At the rev-vdW-DF2//r²SCAN+rVV10 level, the reaction N-MoF5* + N2H4 → N-MoF4(NHNH2)* + HF (co-reactant's ligand exchange; following N-H* + MoF6 → N-MoF5* + HF; the grafted Mo is bonded to one N of the surface; one surface proton has also moved) on β-Si3N4(0001) surface with 6.0 NH2/nm² and 6.0 NH/nm² (in-plane supercell area 1.50 nm²) (remark: r2SCAN+rVV10 missed its lab check on barriers; a higher saddle may lie on the way; the saddle covers only a later part of the step) shows an activation barrier (from the adsorbed state) of 0.49 eV, a transition-state energy (relative to the separated reactants) of -0.12 eV, a reverse barrier (from the adsorbed products) of 0.48 eV and an overall barrier (largest rise from any state to a later one, desorption included) of 0.67 eV.
According to HSE06 on r²SCAN geometries, a Ga atom (neighbours O at 1.85, 1.85, 1.93 and 1.96 Å; nearest metal In at 3.05 Å; 1.97 Å from the defect) at an O vacancy holding one H (charge 0; as H on metal; the missing O was bonded to 1 In and 2 Ga; nearest metals In at 1.6 Å, Ga at 2.0 Å, Ga at 2.7 Å, Ga at 3.5 Å and In at 3.7 Å) in amorphous ternary oxide containing indium and gallium in a mole ratio of 1 to 1 (remark: not checked against measurements; a learned potential made the glass; this method's Ga and In couplings were 30 to 70% too small in two measured radicals; the isotropic part lacks core polarization; this form is never the stable one in HSE06) has an isotropic ⁶⁹Ga hyperfine coupling of 109 MHz, a principal ⁶⁹Ga hyperfine value (smallest in size) of 90.0 MHz, a principal ⁶⁹Ga hyperfine value (middle in size) of 93.0 MHz and a principal ⁶⁹Ga hyperfine value (largest in size) of 144 MHz.
At the scalar-relativistic r²SCAN level, the Sb–I pair (neutral atoms, isolated) (in the lowest electronic state located) shows a highest occupied orbital energy (0.8 Å apart) of -3.13 eV, a highest occupied orbital energy (0.9 Å apart) of -2.62 eV, a highest occupied orbital energy (1 Å apart) of -2.97 eV, a highest occupied orbital energy (1.1 Å apart) of -3.26 eV, a highest occupied orbital energy (1.2 Å apart) of -3.49 eV and a highest occupied orbital energy (1.3 Å apart) of -3.66 eV.
At the RPBE//rev-vdW-DF2 level, SiHOC(CH3)(CHC(CH3)(O)) adsorbed on Sc/Si-terminated ScSi(010) (axes c < a < b) (remark: the same calculation in rev-vdW-DF2 missed its lab check; the program warned about an electronic state) shows a formation energy (against CH4(g), H2O(g), SiH4(g) and H2(g)) of 4.62 eV.
At the r²SCAN on r²SCAN+rVV10 geometries level, a Ru atom (bonded to 10 C) of intact adsorbed RuCp2 on RuAl(110) (clean surface) (areal coverage of 1.00 per square nanometer) (remark: at best metastable, as a reacted form is lower) shows a Bader charge of Ru (ground state) of 0.62 e.
According to HSE06 on r²SCAN geometries, amorphous Y2O3 with one added Cu atom (average of the lowest-energy sites of the cells) (remark: not checked against measurements; a learned potential made the glass) has a transition level above valence band (+2/+1) of 2.06 eV.
According to ωB97X-D3(BJ), the gas-phase oxidative-addition pathway from PtCl2(CO)2 + H2 to PtH2Cl2(CO)2 has a H-H distance (broken bond, in the product) of 2.00 Å, a H-H Mayer bond order (broken bond, in the product) of 0.06, a Pt-H distance (new bond in the product) of 1.55 Å, a Pt-H Mayer bond order (new bond in the product) of 0.82 and a Hirshfeld charge on the Pt in the product of 0.36 e.
At the DFT-PBEsol level, the tantalum vacancy on the (11-20)-oriented surface of C40-structured TaSi2 terminated by both Si and Ta atoms (unreconstructed surface, lowest-energy termination) (remark: not checked against measurements; a lower form of the defect may exist; this ideal face wouldn't be stable in equilibrium) shows an effective formation energy (against the bulk, stoichiometric crystal at 300 °C) of 0.14 eV.
According to a collision-limit estimate on ωB97M-V//PBE0-D3(BJ) with Lindemann falloff, the gas-phase reaction NHCHCHNH → NHCHCNH + H (remark: not checked against measurements) has a log10 of an upper bound on the rate constant in s⁻¹ (300 °C, in 100 Pa of N2) of -18.5.
At the HSE06-D3(BJ)//r²SCAN+rVV10 level, the reaction OH* + PhPO3H2 → C6H6O3P* + H2O (PhPO3H2 = phenylphosphonic acid) on methylated amorphous SiO2 (a model of SiOCH), with 2.8 Si-CH3 and 1.4 OH per nm² (1.45 nm² cell) (remark: not checked against measurements; one patch of a glass that a learned potential made; the slab may have a lower form) shows a reaction energy (from the separated reactants to the separated products) of -0.70 eV.
At the r²SCAN+rVV10 level, (001)-oriented polar orthorhombic Hf0.5Zr0.5O2 (space group Pca2_1) between short-circuited (110)-oriented tungsten electrodes (8 cation planes thick, ordered alloy, bcc W strained to fit the film, abrupt single-domain model, polarization counted from cubic fluorite, with W in place of all the outermost cations and 1 O added for each outermost cation at its top interface, polarized away from the top interface) (remark: not checked against measurements; the film became distorted at an interface) shows a shift of the top interface's electron barrier from the stoichiometric interface's of 0.66 eV.
According to ωB97M-V//ωB97X-D3(BJ), dissociative electron attachment to gas-phase NH2Br yielding NH2⁻ + Br (remark: not checked against measurements) has a thermochemical threshold energy at 0 K of 1.43 eV.
According to r²SCAN+rVV10, HBr-modified wurtzite ZnO(10-10) (8.9 molecules/nm² adsorbed on the clean surface) (1.34 nm² slab cell) (remark: a rebuilt layer, which a real surface needn't reach; from a provisional projection) has a mean ICOHP of the intact back bonds to O before the modification (surface Zn bonded to 1 Br of the added atoms) of -2.41 eV and a mean ICOHP of the intact back bonds to O after the modification (surface Zn bonded to 1 Br of the added atoms) of -1.80 eV.
At the harmonic transition-state theory on r²SCAN+rVV10//rev-vdW-DF2 level, the reaction SiH3CH2CHCH2* → CH2CHCH2* + SiH3* on Ni-terminated δ-Ni2Si(100) (axes b < a < c) (remark: the same calculation in rev-vdW-DF2 missed its lab check on barriers; the barrier may be too low, as DFT didn't follow the whole path; it probably has a faster way to split) shows a log10 of the forward rate constant in s⁻¹ (200 °C) of 1.1, a log10 of the forward rate constant in s⁻¹ (300 °C) of 3.2, a log10 of the forward rate constant in s⁻¹ (400 °C) of 4.7, a log10 of the backward rate constant in s⁻¹ (300 °C, per site at unit coverages) of 0.4 and a log10 of the reaction probability per collision from the gas (300 °C) of 0.0.
At the ωB97M-V//ωB97X-D3(BJ) level, the gas-phase dissociation Si(NEtMe)(OMe)2 → Si(NEtMe)(OMe) + OCH3 (remark: not checked against measurements) shows a bond dissociation energy at 0 K of 2.58 eV.
According to HSE06-D3(BJ)//r²SCAN+rVV10, a neutral In atom on Al's site in H-covered AlN(0001) (H on three top atoms in four, 1.00 nm² cell) (remark: includes a rearrangement of the surface; its k-points omit Γ, so the gap may be too wide) has a theoretical gap of the thin slab with its surface states (with In in the top atomic layer (a covered site)) of 4.89 eV, a highest occupied level of the slab (with In in the top atomic layer (a covered site), relative to vacuum) of -8.49 eV, a lowest unoccupied level of the slab (with In in the top atomic layer (a covered site), relative to vacuum) of -3.60 eV, a theoretical gap of the thin slab with its surface states (with In in the top atomic layer (a threefold site)) of 3.32 eV, a highest occupied level of the slab (with In in the top atomic layer (a threefold site), relative to vacuum) of -8.49 eV and a lowest unoccupied level of the slab (with In in the top atomic layer (a threefold site), relative to vacuum) of -5.17 eV.
According to PBEsol on HSE06 geometries, the model's 22 O atoms bonded to two Si in the amorphous SiO2 on the channel's lower face in a stack of Hf0.5Zr0.5O2/SiO2 gate stack on Si(001) (remark: atoms' shifts narrowly missed their lab check; one small model of the interface; includes this model's interface dipole) has a mean initial-state O 1s binding-energy shift (relative to the mean line inside the amorphous SiO2 on the channel's upper face) of 0.06 eV, a lowest initial-state O 1s binding-energy shift (relative to the mean line inside the amorphous SiO2 on the channel's upper face) of -0.56 eV and a highest initial-state O 1s binding-energy shift (relative to the mean line inside the amorphous SiO2 on the channel's upper face) of 0.72 eV.
According to DD-RSH-CAM, a substitutional cobalt impurity at the hafnium site (CoHf) in m-hafnium(IV) oxide (remark: less sure for a partly filled d or f shell; this method missed its lab check) has a transition level above valence band (+1/0) of 1.13 eV, a transition level below conduction band (+1/0) of 5.65 eV, a transition level above valence band (0/-1) of 1.77 eV, a transition level below conduction band (0/-1) of 5.01 eV, a transition level above valence band (-1/-2) of 2.81 eV and a transition level below conduction band (-1/-2) of 3.98 eV.
At the RPBE//r²SCAN+rVV10 level, the reaction H* + H* → H2(g) (recombinative desorption) at neighbouring atoms of two dimers in one row (Ge-H and Ge-H) on unrelaxed (coherent) Ge0.875Sn0.125(001)-(2×1) layer with the in-plane lattice of Ge, −1.9% strain, H-terminated surface (in-plane supercell area 2.56 nm²) (remark: not checked against measurements; one random arrangement of the alloy) shows a reaction energy (to the separated products) of 0.87 eV, a reaction energy (to the adsorbed products, before desorption) of 0.91 eV and a desorption energy of the gaseous product of -0.03 eV.
According to PBEsol ΔSCF on r²SCAN+rVV10 geometries, a C atom (bonded to 3 H and C) of intact adsorbed EtOH on bare alpha-Al2O3 (0001) (areal coverage of 0.73 per square nanometer) has a core-level C 1s binding energy (from the vacuum level of the adsorbate-free surface, calibrated to one measured line) of 290.49 eV.
According to DD-PBE0 on HSE06 geometries, a substitutional cobalt impurity at the indium site (CoIn) in bixbyite diindium trioxide [#206] (charge 0, spin 2, on the In site with 6 O at a mean 2.18 Å, about S6 symmetry, nucleus: Co with 6 O at 2.06 to 2.08 Å, part of the defect and with the most spin) (remark: not checked against measurements) has a quadrupole coupling eQVzz/h of ⁵⁹Co of -189 MHz.
According to RPBE//rev-vdW-DF2, Ru(10-11) with adsorbed C2H4 (remark: the same calculation in rev-vdW-DF2 missed its lab check) has an adsorption energy (negative if bound) of -0.77 eV and a formation energy (against CH4(g) and H2(g)) of 1.65 eV.
At the B2GP-PLYP-D3(BJ)//ωB97X-D3(BJ) level, the gas-phase dissociative electron attachment e⁻ + AsH2(NEtMe) → AsH(NEtMe) + H⁻ (remark: not checked against measurements) shows a thermochemical threshold energy at 0 K of 2.22 eV.
According to DFT (r2SCAN), an O atom (bonded to 1 In and 2 Ga at 1.92 to 2.09 Å) in amorphous ternary oxide containing indium and gallium in a mole ratio of 1 to 2 (undefected host, quenched structure no. 1) (remark: such values missed their lab check; a learned potential made the glass) has a quadrupole coupling C_Q of ¹⁷O of 3.76 MHz and a field-gradient asymmetry η of 0.59.
At the r²SCAN-D4//ωB97X-D3(BJ) level, gaseous Co(MeCp)2 (name: bis(methylcyclopentadienyl)cobalt) (remark: not checked against measurements) shows a vertical electron affinity of 0.12 eV, an adiabatic electron affinity of 0.44 eV and an anion vertical detachment energy of 1.03 eV.
At the rev-vdW-DF2 level, the reaction AlH3(N(CH3)3)* → AlH3* + N(CH3)3* on Ir(111) precovered with 11.6 Al per nm² (1.03 nm² cell) (remark: the barrier may be too high, as the path starts above the reactants' lowest state; the saddle has no imaginary mode on a rigid slab; the search may have missed a lower arrangement of the layer) shows a Al-N distance in the transition state (breaking bond) of 2.75 Å, a net Bader charge on the adsorbate in the transition state of -0.39 e and a zero-point correction to the forward barrier of 0.00 eV.
At the DFT (r2SCAN) level, an O atom (bonded to 1 Ga and 2 Zn; 3.19 Å from the defect) at an O vacancy (charge +2; the missing O was bonded to 1 Ga and 3 Zn; nearest metals Zn at 2.1 Å, Zn at 2.2 Å, Zn at 2.3 Å, Ga at 2.4 Å and Zn at 3.5 Å) in amorphous ternary oxide containing gallium and zinc in a mole ratio of 1 to 5 (remark: not checked against measurements; a learned potential made the glass; includes a lasting rearrangement of the glass; without the cell's charged background, about 0.2 eV higher per unit of positive charge; with the core hole its sign may differ) shows an initial-state O 1s binding-energy shift (relative to its element's mean in the defect-free film) of -0.19 eV and an initial-state O 1s binding-energy shift (relative to the same atom without the defect) of 0.02 eV.
At the scalar-relativistic PBE0 level, an isolated pair of neutral Re and Pb atoms (lowest electronic state found, classical scattering by the repulsive part of the potential, by centre-of-mass energy) (remark: not checked against measurements) shows a momentum-transfer cross section (at 100 eV) of 6.04 Å², a momentum-transfer cross section (at 300 eV) of 3.95 Å², a momentum-transfer cross section (at 1000 eV) of 2.32 Å² and a momentum-transfer cross section (at 3000 eV) of 1.35 Å².
According to transition-state theory on r²SCAN+rVV10, tricarbonyl(1,3-cyclohexadiene)ruthenium adsorbed on non-crystalline Ta2O5 with 4.7 surface OH groups per square nanometer (in-plane cell area 1.27 nm²) (remark: not checked against measurements; one patch of a glass that a learned potential made; the slab has a lower form) has a Arrhenius activation energy of molecular desorption (250 °C) of 1.00 eV, a log10 of the prefactor of molecular desorption in s⁻¹ (250 °C) of 18.3, a log10 of the rate constant of molecular desorption in s⁻¹ (150 °C) of 6.4, a log10 of the rate constant of molecular desorption in s⁻¹ (250 °C) of 8.7, a log10 of the rate constant of molecular desorption in s⁻¹ (350 °C) of 10.2 and a log10 of the rate constant of molecular desorption in s⁻¹ (450 °C) of 11.3.
At the scalar-relativistic r²SCAN level, the K–Cu pair (neutral atoms, isolated) (Φ = V/V_C, with V_C the bare-nucleus Coulomb repulsion, lowest electronic state found) (remark: not checked against measurements) shows a screening function (1.1 Å apart) of 0.00631, a screening function (1.2 Å apart) of 0.00437, a screening function (1.3 Å apart) of 0.00298, a screening function (1.4 Å apart) of 0.00200, a screening function (1.5 Å apart) of 0.00132 and a screening function (1.6 Å apart) of 0.000846.
At the RPBE//rev-vdW-DF2 level, Ir(cyclo[CH2CH2CHCHCH2CHCHCH])* dissociation on Al/Ir-terminated IrAl(110) (yielding Ir* + cyclo[CH2CH2CHCHCH2CHCHCH]*) (remark: this method puts whole depositions too far uphill) shows a reaction energy (each species adsorbed separately) of 1.71 eV.
According to hybrid DFT (HSE06), O vacancy with 2 added F atoms near the monoclinic HfO2(001)/amorphous SiO2 interface (0.2 Å from interface 1, on the monoclinic HfO2 side) (remark: one site in one model; a metastable level; includes a wider rearrangement of the stack; this method missed its lab check) has a transition level above valence band of monoclinic HfO2 (0/-1) of 5.47 eV and a transition level above valence band of monoclinic HfO2 (-1/-2) of 5.13 eV.